First-principles data

We ran ωB97M-V/SMD//B3LYP-D4 with no outer waters on aqueous [Ba(C2O4)(H2O)8] (tricapped trigonal prismatic, singlet, ligand bound by 1 carboxyl O; ligand, in any protonation state: oxalate) and found that its IAO charge on Ba is 1.82 e, its intrinsic atomic orbital charge on the oxalate ligand is -1.77 e, its mean IAO partial charge on the H₂O ligands is -0.01 e and its maximum hydrogen IAO charge is 0.422 e.
When the [Ba(NH3)(OH)(H2O)6]⁺ cation in water (distorted square antiprismatic, singlet) is calculated with ωB97M-V/SMD//B3LYP-D4 with no outer waters, the IAO charge on Ba is 1.84 e, the intrinsic atomic orbital charge on the ammonia ligand is 0.03 e, the mean IAO partial charge on the H₂O ligands is -0.03 e, the IAO charge on the hydroxide ligand is -0.71 e and the maximum hydrogen IAO charge is 0.424 e.